compound	space group	method	high-frequency dielectric constant ε_∞ (r2SCAN)	lab value
BiGaO3	R3c	DFT (r2SCAN)	5.52	-
zinc selenide (ZnSe)	-	DFT (r2SCAN)	6.41	electronic permittivity 5.75 (zinc blende)
potassium lanthanum telluride (KLaTe₂)	No. 166	DFT (r2SCAN)	5.66	-
Sc₂Sr₃O₅I₂	No. 65	DFT (r2SCAN)	3.79	-
platinum titanium oxide (PtTiO₄)	No. 109	DFT (r2SCAN)	8.39	-
lithium thallium gallium fluoride (LiTl₂GaF₆)	No. 225	DFT (r2SCAN)	3.04	-
LuRa₂SbO₆	No. 225	DFT (r2SCAN)	4.09	-
WKO₂N	No. 99	DFT (r2SCAN)	4.37	-